Calculated properties

When Ni3In2Se2 shandite (at 4 GPa) is calculated with GAM, the DOS within ~0.2 eV of E_F is 0.520 states/eV per atom.

We ran vdW-DF3-opt1 on chalcopyrite cadmium germanium arsenide in I-42d, tetragonal and found that its atomic volume is 25.2 A^3/atom.